Computed values

Crystal	Functional	Remark	Forward activation barrier from the adsorbed reactant [eV]
the reaction CH3CO* → CH3C* + O* on Mo(111)	rev-vdW-DF2	this method missed its lab check	0.37